We ran r2SCAN meta-GGA on InMo₂Ti₂ in I4/mmm and found that its logarithmic moment ω_log of the Eliashberg spectral function at the r2SCAN level is 18.1 meV, its λ_L (clean limit, r2SCAN) is 70 nm, its ξ_0 (clean limit, r2SCAN) is 661 nm and its electron–phonon coupling constant times mean square phonon energy in r2SCAN is 208 meV². When Cu₂LaP₂ in I4/mmm is calculated with r2SCAN meta-GGA, the logarithmic moment ω_log of the Eliashberg spectral function at the r2SCAN level is 13.7 meV, the London magnetic penetration depth of the defect-free crystal is 56 nm, the ξ_0 (clean limit, r2SCAN) is 723 nm and the electron–phonon coupling constant times mean square phonon energy in r2SCAN is 185 meV².